Calculated properties

TaTiLuO6 in P21/c
functional: HSE06
mean atomic volume: 11.5 Å^3/atom

lanthanum diselenide in P4/nmm
functional: vdW-DF-cx
mass density: 6.57 g/cm³
decomposition energy (negative if stable): 16 meV/atom
total DOS at the Fermi energy: 0.17 per eV per atom

Nb2Mg3O8 in C2/m
functional: Boltzmann equation in r²SCAN
relative coherence contribution to the lattice thermal conductivity at 300 K (BTE, r2SCAN): 4.16 %
ratio of largest to smallest principal lattice thermal conductivity at 300 K from the phonon Boltzmann equation at the r²SCAN level: 1.21
lattice thermal conductivity along the least conductive direction at 300 K (BTE, r2SCAN): 9.57 W/(m K)
mean relative phonon linewidth at 300 K (BTE, r2SCAN): 1.53 %
lattice thermal conductivity (κ_xx + κ_yy + κ_zz)/3 at 300 K (r2SCAN, BTE): 10.67 W/(m K)

SnAs2 in Pnma
functional: r2SCAN
bulk modulus K: 30 GPa

SrLi2SiTe4 in I-42m
functional: HSE06
computed bandgap: 1.26 eV

BePdV6 in Pm-3
functional: r2SCAN
bulk modulus K: 160 GPa

Ca3MgTe4 in Pm-3m
functional: r²SCAN+rVV10
E_f: -1.66 eV per atom

Y2LiS3(10-1) in C2/m
functional: r2SCAN
surface energy per unit area: 0.58 J m-2

Pt3Zr in P63/mmc
functional: r²SCAN+rVV10
magnetization M: 0.00 μB per atom

TaSi2N4 in P63/mmc, (0001) surface
functional: r2SCAN
ionization potential: 5.66 eV

Ta4Cu2O11 in C2/c
functional: r²SCAN+U
r2SCAN+U BTE 4ph share of heat-carrying phonon scattering at T = 300 K: 25.0 %

Sn2KCsO3 in R-3m
functional: r²SCAN+rVV10
shear modulus: 19 GPa
Young's modulus: 49 GPa